DFT results

Ruddlesden-Popper Ca₄Ti₃O₁₀, neutral oxygen vacancy (V_{O}), O-rich growth conditions, 8c site at fractional coordinates (0.07, 0.52, 0.57) by r2SCAN => formation energy before geometry optimization 6.59 eV, change in net magnetisation 0.1 μ_B
Bi₂O(SO₄)₂ in P1̄, neutral bismuth vacancy (V_{Bi}), 2i, frac. coords. 0.32 0.7 0.63, μ_Bi at the Bi-rich limit by r2SCAN => formation energy before geometry optimization 9.40 eV, change in net magnetisation 1 μ_B
Ba3CaRu2O9 in P-3m1, neutral Ru vacancy, Ru-rich by r2SCAN => formation energy before geometry optimization 11.35 eV, change in net magnetisation 2 μ_B
Cu₂Al₃ in P3̄m1, neutral aluminum vacancy (V_{Al}), 2d position, fractional coordinates 1/3, 2/3, 0.65, aluminum-rich environment by r2SCAN (remark: ends as Cu on Al's site beside a vacancy of Cu) => formation energy before geometry optimization 1.05 eV, change in net magnetisation 0.0 μ_B
La2ScTaO7 in Imma, neutral Sc vacancy, Sc-rich by r2SCAN => formation energy before geometry optimization 15.96 eV, change in net magnetisation 1 μ_B
Al₅C₃N in P6₃/mmc, neutral nitrogen vacancy (V_{N}), nitrogen-rich environment by r2SCAN => formation energy before geometry optimization 5.22 eV
Fe₂B₇ in Pbam, neutral iron vacancy (V_{Fe}), Wyckoff site 4g, x = 0.11, y = 0.97, z = 0, iron-rich environment by r2SCAN => formation energy before geometry optimization 1.71 eV, change in net magnetisation 1.3 μ_B
LiPr2(CN2)2F3 in C2/c, neutral N vacancy, site 8f at 0.14 0.3 0.04, N-rich by r2SCAN => formation energy before geometry optimization 4.04 eV, change in total magnetic moment excluding 4f moments 1 μ_B